According to PBEsol+U, ordered CoPSe0.5S0.5 in P21 has a volume of 13 Å³ per atom.
At the LAK level, CuInSTe in I212121 (remark: doubtful: it includes the strain energy of another functional's geometry) shows a heat of formation of -0.5 eV per atom.
According to PBEsol, Ge2Si2C in R3m (+2.4% biaxial strain in the (0001) plane, other dimensions held) has a theoretical VBM–CBM gap of 0.0 eV.
According to PBEsol, ordered Cs1.5K0.5LiP in Pm (+1.12% shear strain between [001] and [010]) (remark: without LO-TO splitting) has a top zone-centre optical mode of 506 cm^-1.
At the PBEsol level, In4NP3 in P-43m shows a volume of 23 Å³ per atom.
At the CHGNet 0.3.0 (machine-learned potential) level, C6HfSi5 in R3 (+3% biaxial strain in the (0001) plane, other dimensions held) shows a strain energy of 24.58 meV per atom and a mean biaxial stress (tension positive) of 11.37 GPa.
According to HSE06, AsFe5 in Cmmm (remark: doubtful: it relaxed to a cell whose proportions differ from the given one's by over 8%) has a mean density of states in a window of roughly ±0.2 eV centred on EF of 0.284 states/eV per atom, a spin polarization near EF of -24.69 % and a maximum local spin moment of 3.165 Bohr magnetons.
According to DSH, ordered AlP0.2As0.2Sb0.6 in Imm2 (at 2 GPa) has a theoretical minimum direct energy gap of 1.711 eV.
According to r2SCAN, HfO3Sn in R3m has an orientationally averaged electronic relative permittivity εr,∞ of 5.208, a n∞ (orientational average) of 2.282 and an extraordinary minus ordinary refractive index of -0.089.
At the HSE12s level, Al4Cu2MoNb in P-4m2 shows a volume of 15 Å³ per atom.
At the r2SCAN level, stannite Cu2HgSe4Sn in I-42m (remark: without LO-TO splitting) shows a top zone-centre optical mode of 229 cm^-1.
At the PBEsol level, Co4CuLu5 in P4/mmm shows a mean density of states in a window of roughly ±0.2 eV centred on EF of 0.587 states/eV per atom, a spin polarization near EF of 1.93 % and a maximum local spin moment of 0.430 Bohr magnetons.
According to MACE-MPA-0 (machine-learned potential), InGa3P2As2 in R3m (+3.38% shear strain between [0001] and [1-100]) has a frequency of the lowest Γ-point optical mode (negative values denote imaginary frequencies) of 43.15 cm^-1.
According to PBEsol, Ag2BeO4Si in I-4 has a directional harmonic mean hole mass ⟨1/mh*⟩⁻¹ of 2.650 m_0.
According to G0W0+BSE, dehydroxylated pyrophyllite (Al2Si4O11) in P-1 (+1.5% biaxial strain in the (001) plane) has a binding energy of the lowest Q = 0 exciton of 1.136 eV, an energy of the first bright exciton of 5.995 eV and a n_BSE(589 nm) of 1.580.
According to r2SCAN, GaIn2La3 in P-3m1 (-0.75% uniaxial strain along [11-20]) (remark: without LO-TO splitting) has a top zone-centre optical mode of 142 cm^-1.